First-principles data

[r²SCAN+rVV10] Cs₃Pd₂Ge₂Br (Cmcm): spin polarisation of the current, negative for the minority spin = 0.0 %, root-mean-square Fermi velocity = 5.75 10⁵ m/s, lowest plasma frequency of any direction = 0.41 eV, resistivity times mean free path = 47.7 10⁻¹⁶ Ω m², resistivity times mean free path, along the best axis = 16.6 10⁻¹⁶ Ω m², highest plasma frequency = 4.28 eV
[r2SCAN] LuRhPtSn (F-43m): formation energy = -0.9 eV per atom
[a calculation of effective masses (r²SCAN on HSE06's structure, without spin-orbit coupling)] MgBe₂P₂ (P-3m1): hole mass in the lightest direction = 0.50 mₑ, hole mass in the heaviest direction = 1.36 mₑ, holes' distance to the next band at their edge = 0.00 eV, electrons' least distance to the next band, among the states near their edge = 4.57 eV, holes' least distance to the next band, among the states near their edge = 0.00 eV
[HSE06] CdTc₂O₇S (P3m1): calculated band gap = 3.3 eV